Cd-doped GaSe (10^17 cm⁻³) grown at 600 °C with an anion share of 1 by VASP (PBEsol) → log₁₀(p/cm⁻³) 16.95, log10 of the compensating charge concentration in cm⁻³ 14.76, log10 of the solid solubility limit in atoms/cm³ 17.32, chemical-potential supersaturation -0.0610 eV
Si: silicon with 1 C and 2 Si added, structure dfbdc1 by our DFT code (PBEsol) → ΔE vs. initial structure -3.11 eV
4H-SiC with aluminum doping of 10^17.9 cm⁻³ for a growth temperature of 1750 °C and an anion share of 1 by VASP (PBEsol) → log₁₀(p/cm⁻³) 17.38, log10 of the compensating charge concentration in cm⁻³ 13.04, chemical-potential supersaturation -1.42 eV
CaPd2In (space group Fm-3m) by PBE → ΔEf -0.65 eV atom⁻¹